Simulation summary

1. LaOH (P4/nmm), N substituting for O, 1 in 8: r2SCAN (remark: doubtful) net spin magnetic moment per cell 1 μB
2. MoReNi4 (C2/m): PBE D(E) averaged from about 0.2 eV below to about 0.2 eV above EF 0.660 states/eV per atom